Simulation summary

[r2SCAN+rVV10] Hg2CdS3 (Cc): bulk modulus K = 62 GPa
[DFT (r2SCAN)] CaLaMg2 (P4/mmm): width of the hyperbolic region = 0.00 eV, mean ε2 over 800–2500 nm (interband only, no Drude term) = 32
[r2SCAN with spin–orbit coupling] BaZrMoN4 (P21/m): valence-band spin-splitting energy = 0.00 meV, valence-band spin-splitting coefficient α = 0.00 eV Å, conduction band spin-splitting energy = 0.00 meV, spin-splitting parameter α of the conduction band = 0.00 eV Å
[DFT (r2SCAN)] CoPd2Al2 (Cmmm): mean Bader charge on cobalt atoms = -1.97 e, mean Bader charge on palladium atoms = -1.03 e, mean Bader charge on aluminum atoms = 2.02 e
[DFT (r2SCAN)] BaCm(PO4)2 (C2/c): calculated energy gap for the semiconducting spin direction = 3.98 eV
[DFT (r2SCAN)] BaLaAgS3 (C2/m): r²SCAN energy gap without spin-orbit interaction = 1.48 eV
[r2SCAN+U] CuPdP2O7 (C2): Cu 3d electron count per atom (filled states) = 9.1, occupied Cu 3d band centre relative to the VBM = -4.22 eV, Pd 4d electron count per atom (filled states) = 8.6, occupied Pd 4d band centre relative to the VBM = -1.25 eV, P 3p electron count per atom (filled states) = 1.1, occupied P 3p band centre relative to the VBM = -6.73 eV
[r2SCAN+rVV10] K2CuP (Cmcm): shear elastic modulus = 13.1 GPa, elastic modulus = 34.0 GPa, Poisson ratio = 0.30, mass density = 2.82 g/cm^3, bulk modulus B = 27.5 GPa, elastic anisotropy index Aᵁ = 2.4
[DFT (r2SCAN)] Heusler Cu2TiIn (Fm-3m): ΔHf = -0.16 eV atom⁻¹
[DFT (r2SCAN)] YSc2N (R-3m): imaginary part of the interband dielectric function at 3 eV = 8.6, imaginary part of the interband dielectric function at 5 eV = 6.3
[r2SCAN+rVV10] C18H14FNO4 (P21): hole effective mass along [100] = 19 m_0, effective mass of holes in the b direction = 33 m_0
[DFT (r2SCAN)] ordered Hf0.5Zr1.5Sb (P-4m2): mean atomic volume = 22.5 A^3/atom